Computed values

HSE06 gives Y3PSe2 (space group P-3m1) (on the lattice of Y3PS2) a computed band gap of 0.00 eV.

HISS predicts that Ge4SSeTe2 (space group R3m) (at 4.5 GPa) has a volume of 22.5 Å³/atom.

PBEsol gives Zr2RuSi2 (space group P4/mbm) an elastic constant C33 of 263.7 GPa, an elastic constant C44 of 123.6 GPa, a Poisson's ratio (Hill average) of 0.280, a longitudinal speed of sound in a polycrystal of 6.655 km/s, a transverse speed of sound in a polycrystal of 3.679 km/s and an elastic Debye temperature of 481.0 K.

HSE06 gives HfMnRu2 (space group P4/mmm) (on the lattice of NbMnRu2) (remark: without LO-TO splitting) a highest zone-center phonon of 271 cm-1.